Task: estimate the r²SCAN+rVV10 result for Co2VS3 (P21/m).
Answer: Pugh's ratio B/G 1.46, longitudinal sound velocity vL 4.13 km s⁻¹, transverse elastic wave velocity vt 2.47 km s⁻¹, mean sound speed 2.73 km s⁻¹, ΘD 317 K and glass limit of κ_lat 0.77 W/(m·K)